DFT results

DFT-r2SCAN run on AlAgAu2 in P4/mmm, No. 123, (001)-oriented surface, Ag-terminated, with Au beneath finished: work function = 4.06 eV
DFT-r2SCAN run on Sn4Pd2Sr3 in C2/m, No. 12, (001)-oriented surface, Sr-terminated, with Sn beneath finished: work function = 3.01 eV
r2SCAN+rVV10 run on SnZnCuAgTe4 in I-4, No. 82, (001)-oriented surface, terminated by 2 Te, with ZnSn beneath finished: work function = 4.83 eV
DFT-r2SCAN run on In8Mg in I4/mmm, No. 139, (100)-oriented surface, terminated by a half-occupied layer of MgIn2, with 3 In beneath finished: work function = 3.86 eV
DFT-r2SCAN run on Pb7In8Sr21 in Fm-3m, No. 225, (100)-oriented surface, Sr5Pb5-terminated, with 4 Sr beneath finished: work function = 3.02 eV
DFT-r2SCAN run on In9Ir2Ba in P6/mmm, No. 191, (10-10)-oriented surface, BaIn-terminated, with 2 In beneath finished: work function = 3.65 eV
DFT-r2SCAN run on Al16Ni7Ti6 in Fm-3m, No. 225, (110)-oriented surface, terminated by 2 Al (out of Ti2Al2), with 2 Al beneath finished: work function = 4.54 eV
DFT-r2SCAN run on Zr9Mo4B in P63/mmc, (10-11) surface, ending in Zr over 2 Mo finished: work function = 3.73 eV
DFT-r2SCAN run on MgSc2Si2 in P4/mbm, No. 127, (100)-oriented surface, terminated by a half-occupied layer of Mg, with Si beneath finished: work function = 4.05 eV
DFT-r2SCAN run on CrBeCe3S7 in P6_3, No. 173, (10-10)-oriented surface, S-terminated, with S and Ce beneath finished: work function = 4.71 eV
DFT-r2SCAN run on Ag3La2Ca in P4/mmm, No. 123, (001)-oriented surface, terminated by a half-occupied layer of Ca, with Ag beneath finished: work function = 2.36 eV
DFT-r2SCAN run on AlNiU in P-62m, No. 189, (10-10)-oriented surface, Al-terminated, with Ni beneath finished: work function = 4.04 eV
r2SCAN+rVV10 run on TaAuTe5 in Cmcm, No. 63, (041)-oriented surface, terminated by Te (out of TaTe), with Te, Te, Te, Ta (out of TaTe) and AuTe2 beneath finished: work function = 4.62 eV
DFT-r2SCAN run on Ga2Ti6O in Fm-3m, No. 225, (100)-oriented surface, Ti2Ga2-terminated, with Ti4O beneath finished: work function = 3.71 eV
DFT-r2SCAN run on Ir5Mg2GeB2 in P4/mbm, No. 127, (210)-oriented surface, Mg-terminated, with IrGe (out of Ir3Ge) and Mg beneath finished: work function = 4.60 eV
DFT-r2SCAN run on full-Heusler TiCo2Ge, (100)-oriented surface, terminated by 2 Co, with TiGe beneath finished: work function = 4.11 eV